Computed values

| Formula | Symmetry | Method | Bulk modulus [GPa] |
|---|---|---|---|
| ZrFe4In | F-43m | DFT (r2SCAN) | 125 |